First-principles data

According to r²SCAN, diamond (Fd-3m) with Ge on 3.12% of the C sites (5.5×10²¹ cm⁻³) (periodic array of neutral dopants, at the undoped r2SCAN lattice) (remark: not checked against measurements) has a calculated change in the band gap from the dopants' lattice strain alone of -0.145 eV.
According to r²SCAN, Se-doped Ge (Fd-3m, 3.12 at.% substitutional Se, 1.4×10²¹ cm⁻³) (periodic dopants in charge state q = 0, undoped lattice parameters from r2SCAN) (remark: not checked against measurements) has a calculated change in the band gap from the dopants' lattice strain alone of -0.054 eV.